Computed values

At the r2SCAN+D4 level, the (11-20) surface of SrZn2Sb2 (P-3m1) (6.8 Å film) (remark: doubtful: it includes the strain energy of another functional's geometry) shows a surface energy of 0.6 J/m2.
At the PET-MAD-S 1.6 (machine-learned potential) level, the (100) surface of LaYSi (I4/mmm) (6.7 Å film) shows a surface energy of 1.1 J/m2.